| crystal | symmetry | case | method | calculated band-gap energy [eV] |
|---|---|---|---|---|
| Ni3Cu(010) surface | #12 | 7.4 Å film | HSE06 | 0.0 |